interstitial H defect in the near-interface region of an amorphous Al₂O₃/monolayer WSe₂ stack, 0.4 Å into the monolayer WSe2 from interface 2, bonded to 1 O at charge +1, bonded to 1 Al at charge -1 | HSE06+D3(BJ) (remark: one site in one model; includes a wider rearrangement of the stack; not converged with the cell's size; its depth differs with its charge; this method missed its lab check) | transition level above valence band of monolayer WSe2 (+1/-1): 1.56 eV | transition level below conduction band of monolayer WSe2 (+1/-1): 0.19 eV | transition level above valence band of amorphous Al2O3 (+1/-1): 3.75 eV | transition level below conduction band of amorphous Al2O3 (+1/-1): 1.68 eV
near-interface V_O, amorphous HfO₂ on 1L WSe₂, 2.5 Å into the amorphous HfO2 from interface 1, at a site bonded to 3 Hf | TASK (remark: one site in one model; one charge is only metastable; the defect moves or rebonds away from this site; a lower structure may be missing; the same calculation in HSE06 missed its lab check) | transition level above valence band of monolayer WSe2 (+2/+1): 2.21 eV | transition level above valence band of monolayer WSe2 (+2/0): 1.96 eV